Computed values

Task: estimate the r²SCAN+rVV10 result for NbNiTe2 [P21/c].
Answer: exfoliation energy 24.4 meV/Å², exfoliation energy 76 meV/atom, layer states at Fermi level 0.60 per eV per atom, layer work function 4.58 eV and layer thickness between outermost nuclei 4.62 Å